First-principles data

Formula, Case, Functional, Remark, Result
"clean Si(001)-2×1, with its top layer of As", "neutral Al atom on Si's site, 2.36 nm² cell", r2SCAN+rVV10, this method missed its lab check; includes a rearrangement of the surface, energy of the atom in the third layer under a dimer row relative to the ninth layer 0.19 eV
clean 2×1-reconstructed diamond(001), "neutral Sn atom on C's site, cell cross-section 1.01 nm² parallel to the surface", HSE06-D3(BJ)//r2SCAN+rVV10, r2SCAN+rVV10 missed its lab check; includes a rearrangement of the surface; its electronic state is in doubt, "energy of the atom in the third layer under a dimer row relative to the ninth layer -2.53 eV; segregation energy from layer 9 to layer 4 (between dimer rows), negative if favorable -3.06 eV; E(layer 6) − E(layer 9) -0.20 eV"